{"compound": "NiHfSc(001) surface", "space_group": "Pnma", "system": "t_film = 11.4 Å", "method": "DFT-PBEsol", "DOS near EF (about ±0.2 eV) [states/eV per atom]": 0.993}
{"compound": "AlCu₃Ag₃", "space_group": "R3m", "method": "HSEsol", "DOS near EF (about ±0.4 eV) [states/eV per atom]": 0.223}
{"compound": "ZrHfGe₂As₂", "space_group": "P4mm", "system": "V_Hf (q = 0), relative to the pure elements, supercell of 24 atoms", "method": "SevenNet-0 (machine-learned potential)", "formation enthalpy [eV]": 3.52}
{"compound": "Sc₃P₂Bi", "space_group": "P6₃/mmc", "system": "V_Sc (q = 0) (3-fold site), relative to the pure elements, supercell of 36 atoms", "method": "MACE-MPA-0 (machine-learned potential)", "formation enthalpy [eV]": 3.30}
{"compound": "Sc₄Fe₂Si₃Ge", "space_group": "Cm", "method": "MACE-MPA-0 (machine-learned potential)", "formation energy [eV atom⁻¹]": -0.69}
{"compound": "Pt₄Ru₅(001) surface", "space_group": "I4/mmm", "system": "t_film = 7.6 Å", "method": "DFT (LDA)", "remark": "doubtful: it includes the strain energy of another functional's geometry", "surface energy [J m⁻²]": 3.32}
{"compound": "Zn₃HgS₃Se", "space_group": "P3m1", "system": "Au_Zn (site 6 of 6), sublattice concentration 1/18", "method": "DFT-r2SCAN", "lattice constant a [angstrom]": 3.944, "c lattice constant [angstrom]": 26.08, "average distance from the impurity site to the 4 nearest atoms [angstrom]": 2.492, "relative variation of the volume per atom [%]": 0.486}
{"compound": "matlockite-type BaFI(100) surface", "system": "t_film = 11.5 Å", "method": "DFT-PBEsol", "electron affinity χ [eV]": 1.48}